Simulation summary

r2SCAN+rVV10 gives the etch step (*N)SiF3 + H2O(g) + H2O(g) → *NH + H2O(g) + SiF3(OH)(g) (H2O breaking the last Si-N back bond, with a second H2O as the proton's relay; once the site has reacted with 2 HF; the site also has a dative bond) on beta-Si3N4 (0001) surface bearing 6.0 NH2 and 6.0 NH per nm² (surface area of 1.50 nm² per cell) (remark: this method missed its lab check on barriers; a higher saddle may lie on the way; other bonds change too; the by-product is still bonded; the reference surface relaxed to a lower form) a reverse activation barrier relative to the adsorbed products of 1.44 eV and an overall barrier including desorption (largest rise from any state to a later one) of 1.44 eV.

ωB97M-V/C-PCM//B3LYP-D4 predicts that Al–O bond scission in AlF2(H2O)-OAl(OH)2(H2O), a molecular model of Al2O3, via acidic hydrolysis with H3O⁺ in water (extra explicit H2O: 3, etchant: 1 mol/L, reaction type: hydrolysis) (remark: this method missed its lab check; the change with temperature is unreliable; the metal has fewer neighbors than in many solids, so may react far more easily than its film; the metal may hold too few waters; ωB97M-V's barriers on metals are below measured ones; forms with a further bridge, which can be much lower, were left out) has a log10 k (Eyring, per bond, k in s⁻¹, 80 °C, 1 M etchant) of 3.7 and a log10 k (Eyring, per bond, k in s⁻¹, 160 °C, 1 M etchant) of 5.2.

LC-ωPBE-D3(BJ)/SMD//B3LYP-D4 predicts that F⁻-mediated splitting of Si(OH)3-OSi(OH)3 (SiO2 model cluster) at its Si–O bond under aqueous conditions (associative attack at 1 molar etchant, with 2 more water molecules included explicitly) (remark: this method missed its lab check) has an activation free energy at 25 °C (largest rise from the reactants or any earlier minimum) of 64.1 kJ/mol and a log10 k (Eyring, per bond, k in s⁻¹, 25 °C, 1 M etchant) of 1.6.

HISS predicts that extra O atom at an interstitial site near the amorphous Al2O3/amorphous InGa3Zn2O8 interface (distance to interface 2 = 1.6 Å, in a-InGa3Zn2O8, CN(O) = 1 at q = +2, CN(Ga) = 2 and CN(Zn) = 1 at q = -2) (remark: one site in one model; includes a wider rearrangement of the stack; not converged with the cell's size; the same calculation in HSE06 missed its lab check) has a U_eff (q = +1) of 0.41 eV.

CCSD(T)//ωB97X-D3(BJ) predicts that the gas-phase dissociation TiCp(NH2) → Ti(NH2) + Cp (remark: not checked against measurements) has a bond dissociation energy at 0 K of 4.68 eV.

r2SCAN gives P_O in low quartz (SiO2) (lowest-energy structure taken separately for each charge) (remark: not checked against measurements) a relaxation volume (charge state -1, electron reservoir at the VBM) of 29.2 Å^3, a ΔV_rel (q = -1, EF = EC) of 14.3 Å^3, a gradient of formation energy against tensile biaxial strain, (001) plane, charge -1, p-type limit (EF at VBM) of -135 meV/%, a minimum ∂E_form/∂ε over orientations, uniaxial tension along [100] with lateral relaxation, charge state -1, Fermi level at Ev of -84 meV/% and an upper limit over orientations of the formation energy vs. tensile strain slope, uniaxial stress along [100], charge -1, Fermi energy at the valence band edge of -40 meV/%.

ωB97M-V//PBE0-D3(BJ) gives the gas-phase reaction TaCl5 + H2 → TaHCl4 + HCl (remark: not checked against measurements) an enthalpy of reaction at 298 K of 104.3 kJ/mol, a Gibbs energy change on reaction at 298 K and 1 bar of 93 kJ/mol, a Gibbs energy change on reaction at 500 K and 1 bar of 85 kJ/mol and a Gibbs energy change on reaction at 700 K and 1 bar of 78 kJ/mol.

TASK on r2SCAN geometries gives InGaZnO4 (R3m) with F on 2.78% of the O sites (1.4×10²¹ cm⁻³) (crystal with Ga and Zn in separate layers, periodic array of neutral dopants, site beside 1 Ga and 3 Zn, at the undoped r2SCAN lattice, site symmetry m, no spin-orbit coupling) (remark: the same calculation in HSE06 missed its lab check; another form is close in energy, and other methods may prefer it) an electron optical mass parallel to c for the rigid-band host at equal carrier concentration of 0.557 m_e and a m*_opt ⊥ c (undoped host, rigid bands, same n) of 0.444 m_e.

r2SCAN predicts that a Zn atom (neighbours O at 1.89, 1.97 and 2.01 Å; nearest metal In at 2.77 Å; 4.78 Å from the defect) with the most spin in its sphere at an O vacancy holding one H (charge 0; as H on metal; the missing O was bonded to 1 In, 1 Ga and 2 Zn; nearest metals Ga at 1.6 Å, Zn at 1.9 Å, In at 2.6 Å, Zn at 2.6 Å and Zn at 3.6 Å) in amorphous indium gallium zinc oxide with an atomic ratio of In:Ga:Zn = 1:3:2 (remark: a learned potential made the glass; it may ionize in a larger cell; this form is never the stable one in HSE06) has a s-orbital spin population in the atom's PAW sphere of 0.083 electrons, a p-orbital spin population in the atom's PAW sphere of 0.063 electrons and a local d spin magnetization in the PAW sphere of 0.002 electrons.

optB88-vdW//rev-vdW-DF2 predicts that Al(C2H5)2F adsorbed on Al-terminated γ-TiAl(110) (remark: the same calculation in rev-vdW-DF2 missed its lab check) has an E_ads (negative if bound) of -1.61 eV and a ΔEf [Al(s), CH4(g), HF(g), H2(g) reference] of -0.35 eV.

ωB97M(2)//PBE0-D3(BJ) predicts that the gas-phase reaction [BeF2]2 → 2 BeF2 (remark: not checked against measurements) has a 298 K dissociation enthalpy of 144.8 kJ/mol.

ωB97M-V//ωB97X-D3(BJ) gives the gas-phase dissociative ionization e⁻ + Te(OEt)2 → Te(OEt) + OEt⁺ (rearranged) + 2 e⁻ (remark: not checked against measurements) an Eth (thermochemical, 0 K) of 8.57 eV.